Relaxed structures from a DFT study of these cases:
- a Si dangling bond (backed by two N and one O) with B in place of the Si near the interface of Si2N2O on Si(001)
- a Si dangling bond (backed by two N and one O) near the interface of Si2N2O on Si(001)

They can include metastable forms and reference structures, such as a clean host or a free molecule. Learned potentials proposed many of the starting structures, and made any amorphous part.

A periodic cell (BH7N50O25Si160, charge -2), relaxed in r2SCAN:
243
Lattice="11.5491 0 0 0 11.5491 0 -0.0578 0.2343 28.0609" pbc="T T T"
O 7.35 7.462 0.067
N 11.321 0.236 0.165
N 3.491 3.329 0.341
Si 9.485 3.921 0.728
Si 6.539 11.489 0.686
Si 1.377 0.33 0.897
Si 5.087 3.689 0.935
Si 5.897 7.622 0.86
Si 1.353 7.767 0.909
Si 9.695 0.102 0.992
Si 10.476 7.805 0.987
Si 2.076 4.023 1.143
Si 1.893 9.807 2.035
Si 5.807 1.805 2.11
Si 9.625 5.873 2.078
Si 5.957 9.641 2.087
Si 9.525 2.07 2.246
Si 5.591 5.703 2.181
Si 9.748 9.672 2.248
Si 1.671 2.086 2.409
Si 1.918 5.985 2.362
Si 7.643 5.821 3.436
Si 3.899 9.755 3.365
Si 3.803 1.927 3.488
Si 7.622 1.993 3.585
Si 11.471 5.785 3.596
Si 7.78 9.622 3.563
Si 0.087 9.745 3.614
Si 11.358 2.038 3.734
Si 3.827 5.934 3.685
Si 3.828 0.043 4.881
Si 3.829 3.887 4.876
Si 7.669 3.944 4.893
Si 7.679 7.708 4.916
Si 11.532 7.768 4.929
Si 3.869 7.902 4.917
Si 7.694 11.584 4.91
Si 11.51 0.075 5.013
Si 11.476 3.948 5.042
Si 1.926 0.073 6.297
Si 5.755 0.064 6.258
Si 1.923 3.903 6.276
Si 5.743 3.942 6.252
Si 9.542 3.938 6.335
Si 1.927 7.789 6.276
Si 5.768 7.806 6.305
Si 9.601 7.757 6.301
Si 9.575 11.598 6.335
Si 5.76 2.011 7.608
Si 1.934 5.835 7.614
Si 5.738 5.847 7.635
Si 1.921 2 7.651
Si 9.584 1.998 7.665
Si 9.587 5.845 7.684
Si 1.903 9.703 7.654
Si 5.759 9.726 7.663
Si 9.576 9.679 7.68
Si -0.018 2.006 9.003
Si 3.849 2.027 8.996
Si 7.658 2.009 9.015
Si 0.006 5.811 8.988
Si 3.821 5.82 9.015
Si 7.65 5.833 9.026
Si -0.018 9.696 9.021
Si 3.831 9.718 9.025
Si 7.66 9.721 9.052
Si 0.005 7.731 10.334
Si 3.827 7.756 10.338
Si -0.01 0.098 10.373
Si 3.839 0.128 10.37
Si 7.663 0.118 10.409
Si -0.002 3.908 10.405
Si 3.818 3.907 10.422
Si 7.665 3.906 10.418
Si 7.647 7.764 10.362
Si 9.614 7.73 11.646
Si 9.616 0.111 11.728
Si 1.921 0.174 11.73
Si 5.723 7.721 11.711
Si 1.921 7.758 11.702
Si 5.733 0.134 11.771
Si 1.898 3.904 11.816
Si 5.737 3.883 11.791
Si 9.615 3.895 11.763
Si 9.625 9.66 12.95
Si 1.913 9.748 12.955
Si 5.697 9.678 12.983
Si 5.751 5.813 13.121
Si 1.932 5.869 13.126
Si 9.581 5.857 13.067
Si 9.661 1.988 13.18
Si 1.899 2.007 13.272
Si 5.725 2.014 13.256
Si 7.667 9.545 14.209
Si 3.78 9.701 14.346
Si 0.005 9.824 14.279
Si 11.501 5.984 14.403
Si 7.737 1.948 14.538
Si 3.862 5.798 14.532
Si 7.681 5.773 14.483
Si -0.028 2.043 14.702
Si 3.803 2.002 14.729
Si 7.657 11.375 15.591
Si 3.788 7.809 15.729
Si 7.602 7.751 15.735
Si -0.016 7.996 15.667
Si 7.832 3.89 15.926
Si 0.015 4.18 15.867
Si 3.802 11.454 15.912
Si 11.445 11.493 15.938
Si 3.84 4.01 16.123
Si 9.562 8.225 16.905
Si 5.846 10.69 16.889
Si 1.861 7.875 17.078
Si 5.66 8.174 17.069
Si 9.37 11.116 17.146
Si 5.934 3.66 17.282
Si 9.748 4.428 17.333
Si 1.818 4.655 17.325
Si 1.831 11.116 17.252
O 9.298 1.015 17.98
N 1.692 6.316 18.038
N 1.912 9.457 17.986
N 9.101 9.597 18.057
N 6.118 2.192 18.331
H 10.044 3.378 18.334
O 5.34 7.242 18.436
O 1.51 3.526 18.508
Si 9.773 6.592 18.465
N 1.934 0.672 18.61
Si 6.17 0.481 18.719
N 6.363 4.673 18.693
N 8.267 7.162 19.106
Si 1.73 2.218 19.42
Si 5.53 5.967 19.44
Si 8.873 1.413 19.474
Si 8.298 8.859 19.476
Si 6.671 3.248 19.598
N 4.861 11.216 19.607
Si 3.32 0.351 19.71
Si 1.113 6.571 19.68
N 11.022 7.065 19.653
Si 1.66 9.466 19.684
N 7.531 0.407 19.85
H 7.935 6.682 19.936
O 6.804 9.364 19.95
N 3.371 2.056 19.985
N 4.12 5.14 20.005
O 0.084 9.675 20.036
N 8.246 2.933 20.085
N 2.107 7.922 20.345
O 10.168 1.119 20.418
N 2.527 10.636 20.61
Si 4.12 3.419 20.677
Si 10.845 8.422 20.723
Si 5.502 10.01 20.747
N 1.336 5.327 20.783
N 0.787 2.518 20.937
O 5.704 3.136 20.912
O 6.285 6.475 20.85
N 9.227 8.815 20.946
Si 2.997 5.481 21.238
N 4.723 8.592 21.443
B 8.627 2.826 21.51
Si 7.486 0.326 21.564
Si 10.838 2.054 21.581
O 9.866 3.385 21.76
Si 1.336 3.918 21.785
Si 3.069 8.133 21.812
N 3.049 3.889 21.878
N 6.019 11.143 21.984
Si 5.908 7.456 22.114
O -0.026 8.218 22.191
Si 2.418 10.78 22.282
N 8.699 10.996 22.349
N 8.069 1.804 22.386
N 3.04 6.585 22.519
Si 8.679 9.308 22.487
O 3.609 11.722 22.742
N 7.171 8.473 22.766
O 1.069 11.43 22.835
N 2.581 9.261 22.991
Si 5.132 0.325 23.226
N 10.752 1.423 23.209
H 6.019 2.571 23.323
Si 9.131 0.746 23.403
N 5.167 2.034 23.394
N 0.786 4.26 23.428
N 5.367 6.381 23.454
Si 11.088 8.082 23.748
H 6.808 8.779 23.67
O 7.927 5.976 23.803
Si 0.808 1.087 23.889
N 10.52 6.501 23.913
N 9.727 9.14 23.915
N 2.192 2.128 23.952
Si 3.763 5.977 23.991
Si 3.867 2.61 24.305
N 3.48 4.318 24.44
Si 11.311 5.112 24.423
Si 6.518 5.951 24.587
Si 2.184 9.363 24.647
Si 1.873 3.678 24.668
Si 9.189 5.924 24.774
N 0.867 8.22 24.849
N 5.406 11.355 24.82
H 1.767 10.699 24.947
N 8.506 11.597 24.893
N 9.873 4.355 25.007
H 5.206 10.412 25.128
O 6.514 4.47 25.235
Si 9.191 10.06 25.273
O 0.556 0.718 25.448
N 3.203 6.797 25.401
O 6.441 7.129 25.718
O 3.447 9.306 25.738
N 0.672 5.535 25.863
Si 1.508 6.988 25.878
N 4.112 2.069 25.965
Si 5.412 0.977 26.076
N 6.852 1.963 26.141
O 8.061 9.21 26.091
O 8.901 6.696 26.177
N 9.787 1.754 26.316
N 1.613 3.237 26.329
O 10.397 10.51 26.272
Si 8.25 0.998 26.375
Si 9.751 3.45 26.444
Si 10.969 0.494 26.548
Si 6.861 3.627 26.606
Si 7.694 7.714 26.574
Si 3.547 7.95 26.651
Si 2.926 2.43 27.144
Si 0.79 4.422 27.263
N 8.359 3.9 27.354
N 1.989 7.674 27.389
O 5.446 11.662 27.461
O 5.766 4.228 27.587
H 9.999 8.179 27.636
N 10.775 4 27.689
O 4.729 8.019 27.71
O 2.39 1.006 27.774
N 8.139 0.294 27.995

A periodic cell (BH7N50O25Si160), relaxed in r2SCAN:
243
Lattice="11.5491 0 0 0 11.5491 0 -0.0578 0.2343 28.0609" pbc="T T T"
O 7.352 7.462 0.071
N 11.323 0.235 0.169
N 3.495 3.335 0.36
Si 9.488 3.919 0.718
Si 6.535 11.487 0.671
Si 5.897 7.624 0.849
Si 1.378 0.336 0.893
Si 5.094 3.699 0.931
Si 1.36 7.77 0.907
Si 9.697 0.102 0.983
Si 10.472 7.807 0.985
Si 2.069 4.026 1.139
Si 1.896 9.81 2.037
Si 5.811 1.809 2.108
Si 9.62 5.873 2.082
Si 5.965 9.639 2.088
Si 9.523 2.066 2.248
Si 5.584 5.713 2.186
Si 9.755 9.675 2.246
Si 1.668 2.089 2.412
Si 1.919 5.984 2.365
Si 7.642 5.816 3.448
Si 3.9 9.755 3.373
Si 3.804 1.917 3.486
Si 7.623 1.99 3.591
Si 11.471 5.777 3.6
Si 7.785 9.618 3.566
Si 0.09 9.748 3.614
Si 11.356 2.043 3.741
Si 3.824 5.932 3.69
Si 3.828 0.043 4.883
Si 3.833 3.883 4.868
Si 7.67 3.938 4.897
Si 7.682 7.706 4.914
Si 11.532 7.767 4.918
Si 3.865 7.899 4.916
Si 7.698 11.581 4.91
Si 11.509 0.075 5.011
Si 11.475 3.948 5.049
Si 5.742 3.938 6.25
Si 1.925 0.07 6.294
Si 5.757 0.061 6.256
Si 1.928 3.895 6.27
Si 9.541 3.937 6.339
Si 1.924 7.787 6.274
Si 5.768 7.804 6.301
Si 9.603 7.751 6.3
Si 9.577 11.595 6.336
Si 5.762 2.01 7.609
Si 1.94 5.827 7.612
Si 5.736 5.842 7.638
Si 1.924 1.996 7.651
Si 9.582 1.996 7.668
Si 9.587 5.841 7.692
Si 1.899 9.699 7.659
Si 5.763 9.725 7.667
Si 9.578 9.677 7.69
Si -0.017 2.001 8.998
Si 3.848 2.023 8.995
Si 7.657 2.007 9.016
Si 0.013 5.8 8.985
Si 3.823 5.817 9.015
Si 7.65 5.834 9.03
Si -0.018 9.691 9.027
Si 3.83 9.715 9.025
Si 7.658 9.722 9.059
Si 0.008 7.719 10.328
Si 3.827 7.752 10.336
Si -0.013 0.096 10.37
Si 3.84 0.128 10.37
Si 7.662 0.121 10.412
Si -0.001 3.899 10.402
Si 3.82 3.905 10.42
Si 7.664 3.903 10.416
Si 7.645 7.763 10.363
Si 9.616 7.725 11.641
Si 9.617 0.109 11.732
Si 1.918 0.167 11.731
Si 5.722 7.723 11.714
Si 1.922 7.754 11.702
Si 5.73 0.13 11.778
Si 1.898 3.899 11.821
Si 5.737 3.882 11.797
Si 9.615 3.893 11.766
Si 9.629 9.655 12.947
Si 1.912 9.741 12.956
Si 5.697 9.676 12.988
Si 5.751 5.814 13.125
Si 1.929 5.867 13.13
Si 9.578 5.856 13.067
Si 9.66 1.984 13.185
Si 1.899 2.001 13.273
Si 5.725 2.014 13.263
Si 7.671 9.539 14.203
Si 3.777 9.699 14.344
Si 0.005 9.824 14.278
Si 11.495 5.987 14.4
Si 7.738 1.943 14.537
Si 3.861 5.796 14.528
Si 7.68 5.771 14.481
Si -0.027 2.043 14.697
Si 3.8 1.997 14.725
Si 7.66 11.365 15.588
Si 7.604 7.749 15.734
Si 3.783 7.806 15.727
Si -0.017 7.999 15.669
Si 7.829 3.888 15.926
Si 0.008 4.188 15.865
Si 3.8 11.446 15.912
Si 11.444 11.493 15.937
Si 3.838 4.007 16.125
Si 9.561 8.223 16.91
Si 5.848 10.691 16.892
Si 1.859 7.875 17.084
Si 5.659 8.168 17.068
Si 9.37 11.115 17.153
Si 5.934 3.663 17.292
Si 9.745 4.422 17.34
Si 1.811 4.653 17.334
Si 1.83 11.115 17.258
O 9.297 1.017 17.974
N 1.69 6.315 18.033
N 1.909 9.456 17.981
N 9.102 9.594 18.051
N 6.119 2.195 18.325
H 10.052 3.363 18.326
O 5.339 7.242 18.43
O 1.497 3.519 18.5
Si 9.773 6.589 18.471
N 1.935 0.673 18.604
Si 6.171 0.485 18.723
N 6.363 4.677 18.691
N 8.265 7.162 19.1
Si 1.726 2.217 19.424
Si 5.528 5.97 19.444
Si 8.876 1.415 19.474
Si 8.296 8.857 19.479
Si 6.674 3.25 19.599
N 11.021 7.063 19.649
N 4.861 11.216 19.6
Si 3.321 0.353 19.709
Si 1.114 6.57 19.684
Si 1.657 9.466 19.684
N 7.534 0.409 19.846
H 7.928 6.681 19.928
O 6.801 9.365 19.934
N 3.37 2.059 19.977
N 4.118 5.14 20.002
O 0.079 9.672 20.026
N 8.249 2.936 20.08
N 2.106 7.923 20.341
O 10.172 1.119 20.413
N 2.524 10.638 20.605
Si 4.119 3.419 20.676
Si 10.844 8.422 20.722
Si 5.503 10.009 20.745
N 1.338 5.324 20.78
O 6.286 6.478 20.848
N 0.789 2.517 20.938
O 5.704 3.134 20.908
N 9.224 8.813 20.945
Si 2.998 5.482 21.24
N 4.723 8.591 21.438
B 8.63 2.829 21.509
Si 7.488 0.327 21.562
Si 10.839 2.053 21.581
O 9.869 3.386 21.757
Si 1.337 3.917 21.787
Si 3.069 8.135 21.812
N 3.05 3.888 21.88
N 6.021 11.144 21.979
Si 5.907 7.458 22.114
O -0.026 8.219 22.188
Si 2.419 10.784 22.279
N 8.7 10.996 22.349
N 8.072 1.805 22.382
N 3.038 6.588 22.52
Si 8.678 9.309 22.487
O 3.61 11.733 22.724
N 7.167 8.48 22.761
O 1.071 11.431 22.836
N 2.586 9.266 22.99
Si 5.131 0.328 23.219
N 10.754 1.425 23.211
H 6.025 2.574 23.315
Si 9.133 0.747 23.401
N 5.174 2.036 23.398
N 0.788 4.26 23.431
N 5.365 6.386 23.455
H 6.787 8.813 23.649
Si 11.088 8.083 23.746
O 7.926 5.984 23.806
Si 0.811 1.089 23.889
N 10.521 6.503 23.914
N 9.726 9.14 23.917
N 2.197 2.128 23.958
Si 3.763 5.981 23.99
Si 3.874 2.616 24.303
N 3.484 4.322 24.441
Si 11.309 5.112 24.422
Si 6.517 5.955 24.588
Si 2.184 9.369 24.644
Si 1.879 3.678 24.665
Si 9.188 5.928 24.775
N 0.866 8.226 24.848
N 5.398 11.356 24.816
H 1.772 10.706 24.949
N 8.509 11.598 24.896
N 9.871 4.357 25.011
H 5.191 10.415 25.124
O 6.518 4.473 25.237
Si 9.192 10.059 25.274
N 3.199 6.796 25.405
O 0.559 0.725 25.453
O 6.436 7.129 25.726
O 3.444 9.309 25.741
N 0.664 5.542 25.869
Si 1.503 6.993 25.874
N 4.119 2.08 25.97
Si 5.41 0.978 26.069
O 8.063 9.213 26.101
N 6.852 1.963 26.152
O 8.901 6.697 26.182
N 9.786 1.754 26.331
N 1.623 3.247 26.335
O 10.395 10.511 26.28
Si 8.25 0.997 26.373
Si 9.753 3.45 26.443
Si 10.97 0.493 26.545
Si 6.863 3.631 26.604
Si 7.693 7.715 26.571
Si 3.544 7.952 26.648
Si 2.933 2.438 27.144
Si 0.789 4.43 27.256
N 8.361 3.899 27.362
N 1.984 7.677 27.392
O 5.439 11.659 27.458
O 5.777 4.244 27.593
H 10.011 8.167 27.631
N 10.779 3.998 27.695
O 4.717 8.022 27.721
O 2.4 1.017 27.787
N 8.136 0.293 28.004

A periodic cell (BH7N50O25Si160), relaxed in HSE06:
243
Lattice="11.5491 0 0 0 11.5491 0 -0.0578 0.2343 28.0609" pbc="T T T"
O 7.34 7.475 0.062
N 11.327 0.227 0.163
N 3.503 3.322 0.369
Si 9.503 3.915 0.726
Si 6.545 11.498 0.671
Si 5.889 7.627 0.842
Si 1.379 0.329 0.89
Si 5.096 3.689 0.946
Si 1.358 7.758 0.905
Si 9.704 0.102 0.976
Si 10.471 7.801 1.004
Si 2.079 4.015 1.14
Si 1.891 9.801 2.037
Si 5.818 1.805 2.126
Si 9.623 5.866 2.095
Si 5.965 9.643 2.084
Si 5.584 5.714 2.188
Si 9.532 2.061 2.251
Si 9.757 9.679 2.251
Si 1.672 2.08 2.412
Si 1.921 5.976 2.365
Si 3.899 9.755 3.37
Si 3.806 1.911 3.489
Si 7.641 5.814 3.452
Si 7.633 1.989 3.599
Si 11.476 5.773 3.604
Si 7.784 9.617 3.565
Si 0.091 9.744 3.616
Si 11.362 2.039 3.745
Si 3.825 5.932 3.692
Si 3.835 3.88 4.866
Si 7.673 3.937 4.902
Si 7.683 7.705 4.914
Si 11.533 7.764 4.919
Si 3.865 7.9 4.915
Si 3.828 11.587 4.886
Si 7.7 11.577 4.912
Si 11.513 0.072 5.014
Si 11.479 3.944 5.053
Si 1.927 0.067 6.298
Si 5.758 0.058 6.256
Si 1.932 3.892 6.272
Si 5.743 3.935 6.25
Si 9.544 3.935 6.341
Si 9.604 7.748 6.3
Si 1.924 7.786 6.274
Si 5.768 7.802 6.3
Si 9.58 11.591 6.337
Si 5.762 2.007 7.61
Si 1.941 5.825 7.612
Si 5.736 5.84 7.637
Si 1.925 1.994 7.652
Si 9.582 1.992 7.668
Si 9.588 5.839 7.693
Si 1.899 9.697 7.661
Si 5.763 9.722 7.667
Si 9.579 9.673 7.69
Si -0.016 1.998 8.998
Si 3.849 2.021 8.995
Si 7.658 2.004 9.015
Si 0.014 5.798 8.984
Si 3.824 5.815 9.015
Si 7.65 5.831 9.029
Si -0.017 9.688 9.028
Si 3.831 9.713 9.024
Si 7.659 9.719 9.058
Si 0.009 7.716 10.327
Si 3.826 7.751 10.334
Si -0.013 0.094 10.369
Si 3.84 0.126 10.369
Si 7.662 0.117 10.411
Si -0.001 3.897 10.401
Si 3.819 3.903 10.419
Si 7.663 3.9 10.415
Si 7.646 7.761 10.362
Si 9.616 7.722 11.639
Si 9.617 0.105 11.73
Si 1.918 0.164 11.729
Si 1.922 7.75 11.701
Si 5.721 7.723 11.71
Si 5.729 0.129 11.776
Si 1.898 3.896 11.82
Si 5.735 3.881 11.794
Si 9.615 3.891 11.765
Si 9.63 9.652 12.945
Si 1.912 9.737 12.953
Si 5.696 9.675 12.986
Si 5.747 5.815 13.118
Si 1.927 5.864 13.128
Si 9.577 5.854 13.065
Si 9.66 1.981 13.182
Si 1.897 1.997 13.271
Si 5.723 2.011 13.26
Si 7.67 9.539 14.197
Si 3.776 9.694 14.342
Si 0.006 9.821 14.276
Si 11.494 5.986 14.399
Si 7.736 1.943 14.532
Si 3.86 5.794 14.524
Si 7.676 5.773 14.472
Si -0.029 2.037 14.695
Si 3.799 1.991 14.721
Si 7.656 11.363 15.584
Si 3.779 7.802 15.726
Si 7.603 7.751 15.726
Si -0.019 7.998 15.669
Si 7.821 3.892 15.915
Si 0.006 4.184 15.862
Si 3.798 11.438 15.91
Si 11.444 11.486 15.937
Si 3.837 4.002 16.116
Si 9.555 8.227 16.907
Si 5.846 10.682 16.89
Si 1.855 7.869 17.086
Si 5.66 8.16 17.061
Si 9.367 11.112 17.148
Si 5.933 3.653 17.29
Si 9.734 4.431 17.324
Si 1.811 4.647 17.33
Si 1.831 11.104 17.264
O 9.296 1.006 17.977
N 1.689 6.308 18.029
N 1.909 9.448 17.983
N 9.101 9.594 18.043
N 6.12 2.186 18.32
H 10.014 3.371 18.314
O 5.347 7.223 18.413
O 1.504 3.502 18.486
Si 9.772 6.594 18.463
N 1.942 0.661 18.61
Si 6.171 0.478 18.723
N 6.36 4.662 18.688
N 8.269 7.166 19.094
Si 1.731 2.21 19.423
Si 5.528 5.958 19.437
Si 8.873 1.406 19.474
Si 8.3 8.861 19.472
Si 6.672 3.236 19.596
N 11.024 7.056 19.64
N 4.864 11.211 19.598
Si 3.324 0.344 19.711
Si 1.116 6.563 19.68
Si 1.664 9.456 19.687
N 7.53 0.405 19.846
H 7.92 6.687 19.917
O 6.807 9.369 19.932
N 3.369 2.05 19.979
N 4.12 5.128 19.996
O 0.091 9.661 20.034
N 8.248 2.926 20.077
N 2.111 7.911 20.337
O 10.169 1.116 20.411
N 2.539 10.625 20.61
Si 4.12 3.415 20.669
Si 10.847 8.411 20.717
Si 5.511 10.011 20.746
N 1.345 5.317 20.775
O 6.279 6.474 20.838
N 0.788 2.515 20.931
O 5.701 3.125 20.902
N 9.231 8.818 20.934
Si 3.002 5.477 21.232
N 4.729 8.593 21.436
B 8.634 2.815 21.501
Si 7.49 0.324 21.561
Si 10.839 2.048 21.575
O 9.866 3.376 21.749
Si 1.342 3.91 21.786
Si 3.076 8.132 21.803
N 3.054 3.886 21.876
N 6.021 11.147 21.981
Si 5.908 7.452 22.107
O -0.038 8.192 22.185
Si 2.426 10.774 22.284
N 8.696 10.991 22.349
N 8.079 1.796 22.375
N 3.058 6.584 22.507
Si 8.68 9.303 22.478
N 7.172 8.472 22.748
O 1.084 11.44 22.829
O 3.616 11.71 22.753
N 2.577 9.251 22.985
Si 5.137 0.324 23.23
N 10.758 1.418 23.201
H 6.011 2.578 23.289
Si 9.139 0.743 23.392
N 5.173 2.031 23.407
N 0.786 4.256 23.426
N 5.373 6.385 23.455
H 6.797 8.796 23.638
Si 11.082 8.072 23.742
O 7.931 5.981 23.817
Si 0.815 1.092 23.883
N 10.517 6.496 23.932
N 9.727 9.138 23.908
N 2.194 2.138 23.957
Si 3.769 5.979 23.983
Si 3.867 2.614 24.303
N 3.483 4.324 24.437
Si 11.308 5.103 24.42
Si 6.523 5.966 24.595
Si 2.172 9.351 24.639
Si 1.878 3.69 24.671
Si 9.188 5.922 24.791
N 0.861 8.207 24.842
N 5.415 11.359 24.826
H 1.734 10.683 24.932
N 8.523 11.605 24.893
N 9.876 4.355 25.023
H 5.181 10.428 25.141
O 6.526 4.496 25.267
Si 9.199 10.063 25.264
O 0.56 0.72 25.443
N 3.2 6.803 25.393
O 6.441 7.153 25.715
O 3.425 9.31 25.742
N 0.692 5.513 25.852
Si 1.507 6.98 25.864
N 4.122 2.081 25.968
Si 5.424 0.992 26.066
N 6.867 1.972 26.149
O 8.081 9.214 26.097
O 8.892 6.693 26.192
N 9.796 1.754 26.334
N 1.633 3.236 26.338
O 10.4 10.511 26.271
Si 8.26 1 26.372
Si 10.975 0.49 26.538
Si 9.763 3.447 26.453
Si 6.877 3.634 26.617
Si 7.694 7.724 26.568
Si 3.534 7.952 26.644
Si 2.94 2.43 27.148
Si 0.802 4.417 27.254
N 8.376 3.893 27.375
N 1.976 7.662 27.386
O 5.451 11.685 27.461
O 5.796 4.222 27.62
N 10.791 4 27.699
O 4.702 8.015 27.72
H 10.003 8.155 27.653
O 2.403 1.013 27.792
N 8.143 0.299 28.002
